At the DFT (r2SCAN) level, Nb3KS6 (space group P-3m1) (remark: the magnetic order is undecided) shows a maximum magnetic moment on an individual atom of 0.20 Bohr magnetons, a saturation magnetization of 0.02 T, an absolute value of the spin polarization at EF of 17 % and an energy of the lowest non-ferromagnetic order relative to the ferromagnetic state of 4 meV per magnetic atom. At the r2SCAN+rVV10 level, LuTe (space group P-6m2) (remark: the magnetic order is undecided) shows a maximum magnetic moment on an individual atom of 0.28 Bohr magnetons, a saturation magnetization of 0.17 T, an absolute value of the spin polarization at EF of 31 % and an energy of the lowest non-ferromagnetic order relative to the ferromagnetic state of 0.0 meV per magnetic atom. According to DFT (r2SCAN), SnNi6Te2 (space group I4mm) (remark: the magnetic order is undecided) has a maximum magnetic moment on an individual atom of 0.14 Bohr magnetons, a saturation magnetization of 0.02 T, an absolute value of the spin polarization at EF of 12 % and an energy of the lowest non-ferromagnetic order relative to the ferromagnetic state of 0.0 meV per magnetic atom. According to DFT (r2SCAN), ZrNa3N2 (space group P-3m1) (remark: the magnetic order is undecided) has a maximum magnetic moment on an individual atom of 0.06 Bohr magnetons, a saturation magnetization of 0.01 T, an absolute value of the spin polarization at EF of 17 % and an energy of the lowest non-ferromagnetic order relative to the ferromagnetic state of 0.0 meV per magnetic atom. According to DFT (r2SCAN), CuAsF7 (space group Imma) has a maximum magnetic moment on an individual atom of 0.75 Bohr magnetons, a saturation magnetization of 0.00 T and an energy of the lowest non-ferromagnetic order relative to the ferromagnetic state of -27 meV per magnetic atom. According to DFT (r2SCAN), Ru3Ti4Hf (space group Im-3m) (remark: the magnetic order is undecided) has a maximum magnetic moment on an individual atom of 0.23 Bohr magnetons, a saturation magnetization of 0.12 T, an absolute value of the spin polarization at EF of 11 % and an energy of the lowest non-ferromagnetic order relative to the ferromagnetic state of 3.9 meV per magnetic atom. According to DFT (r2SCAN), Ni2Co3La (space group P6/mmm) (remark: the magnetic order is undecided) has a maximum magnetic moment on an individual atom of 1.80 Bohr magnetons, a saturation magnetization of 0.69 T, an absolute value of the spin polarization at EF of 65 % and an energy of the lowest non-ferromagnetic order relative to the ferromagnetic state of 1 meV per magnetic atom. At the DFT (r2SCAN) level, Ba2EuS6 (space group C2) (remark: the magnetic order is undecided) shows a maximum magnetic moment on an individual atom of 6.84 Bohr magnetons, a saturation magnetization of 0.35 T and an energy of the lowest non-ferromagnetic order relative to the ferromagnetic state of 0.0 meV per magnetic atom. According to DFT (r2SCAN), CoTb2BaO5 (space group Immm) (remark: 4f moments left out) has a maximum magnetic moment on an individual atom of 2.37 Bohr magnetons, a saturation magnetization of 0.00 T and an energy of the lowest non-ferromagnetic order relative to the ferromagnetic state of -109 meV per magnetic atom. According to DFT-PBE, CuBaKO3 (space group Imm2) has a maximum magnetic moment on an individual atom of 0.11 Bohr magnetons, a saturation magnetization of 0.04 T, an absolute value of the spin polarization at EF of 80 % and an energy of the lowest non-ferromagnetic order relative to the ferromagnetic state of 3 meV per magnetic atom. At the DFT (r2SCAN) level, Fe2LaP2 (space group I4/mmm) shows a maximum magnetic moment on an individual atom of 2.34 Bohr magnetons, a saturation magnetization of 0.00 T, an absolute value of the spin polarization at EF of 0.0 % and an energy of the lowest non-ferromagnetic order relative to the ferromagnetic state of -107 meV per magnetic atom. At the DFT (r2SCAN) level, Sn4Co4Pa3Th (space group R3m) (remark: the magnetic order is undecided) shows a maximum magnetic moment on an individual atom of 0.85 Bohr magnetons, a saturation magnetization of 0.03 T, an absolute value of the spin polarization at EF of 33 % and an energy of the lowest non-ferromagnetic order relative to the ferromagnetic state of 0.0 meV per magnetic atom. According to r2SCAN+rVV10, MoZrTe4 (space group P2/m) has a maximum magnetic moment on an individual atom of 1.67 Bohr magnetons, a saturation magnetization of 0.00 T, an absolute value of the spin polarization at EF of 0.0 % and an energy of the lowest non-ferromagnetic order relative to the ferromagnetic state of -37 meV per magnetic atom. According to r2SCAN+U, MoLi3F6 (space group P2_1/c) (remark: the magnetic order is undecided) has a maximum magnetic moment on an individual atom of 1.74 Bohr magnetons, a saturation magnetization of 0.33 T and an energy of the lowest non-ferromagnetic order relative to the ferromagnetic state of 0.0 meV per magnetic atom. According to DFT (r2SCAN), NiZn2GeO5 (space group Cm) (remark: the magnetic order is undecided) has a maximum magnetic moment on an individual atom of 1.60 Bohr magnetons, a saturation magnetization of 0.25 T and an energy of the lowest non-ferromagnetic order relative to the ferromagnetic state of 0.0 meV per magnetic atom. According to DFT (r2SCAN), PbZr3H (space group Pm-3m) has a maximum magnetic moment on an individual atom of 0.09 Bohr magnetons, a saturation magnetization of 0.10 T, an absolute value of the spin polarization at EF of 33 % and an energy of the lowest non-ferromagnetic order relative to the ferromagnetic state of 2.9 meV per magnetic atom. According to DFT (r2SCAN), PdCa3Ba (space group Pm-3m) has a maximum magnetic moment on an individual atom of 0.16 Bohr magnetons, a saturation magnetization of 0.03 T, an absolute value of the spin polarization at EF of 47 % and an energy of the lowest non-ferromagnetic order relative to the ferromagnetic state of 52 meV per magnetic atom. According to r2SCAN+rVV10, Mn2KAsSe (space group I4mm) has a maximum magnetic moment on an individual atom of 3.97 Bohr magnetons, a saturation magnetization of 0.00 T and an energy of the lowest non-ferromagnetic order relative to the ferromagnetic state of -464 meV per magnetic atom. At the DFT (r2SCAN) level, NiYH3 (space group Cmcm) shows a maximum magnetic moment on an individual atom of 0.66 Bohr magnetons, a saturation magnetization of 0.21 T, an absolute value of the spin polarization at EF of 27 % and an energy of the lowest non-ferromagnetic order relative to the ferromagnetic state of 7 meV per magnetic atom. According to DFT (r2SCAN), Ag2Pd2Lu3La2 (space group Cmmm) (remark: the magnetic order is undecided) has a maximum magnetic moment on an individual atom of 0.07 Bohr magnetons, a saturation magnetization of 0.02 T, an absolute value of the spin polarization at EF of 3 % and an energy of the lowest non-ferromagnetic order relative to the ferromagnetic state of 1 meV per magnetic atom. At the r2SCAN+rVV10 level, RhV3 (space group R-3m) shows a maximum magnetic moment on an individual atom of 0.39 Bohr magnetons, a saturation magnetization of 0.00 T, an absolute value of the spin polarization at EF of 0.0 % and an energy of the lowest non-ferromagnetic order relative to the ferromagnetic state of -22.7 meV per magnetic atom. According to DFT (r2SCAN), AuMgAc2O6 (space group C2/m) has a maximum magnetic moment on an individual atom of 0.32 Bohr magnetons, a saturation magnetization of 0.00 T and an energy of the lowest non-ferromagnetic order relative to the ferromagnetic state of -2.6 meV per magnetic atom. At the r2SCAN+rVV10 level, PuSrCl4 (space group C2/c) (remark: the magnetic order is undecided) shows a maximum magnetic moment on an individual atom of 5.37 Bohr magnetons, a saturation magnetization of 0.44 T and an energy of the lowest non-ferromagnetic order relative to the ferromagnetic state of 0.0 meV per magnetic atom. At the DFT (r2SCAN) level, VSiAs (space group I4/mmm) (remark: the magnetic order is undecided) shows a maximum magnetic moment on an individual atom of 0.67 Bohr magnetons, a saturation magnetization of 0.00 T, an absolute value of the spin polarization at EF of 0.0 % and an energy of the lowest non-ferromagnetic order relative to the ferromagnetic state of -3 meV per magnetic atom.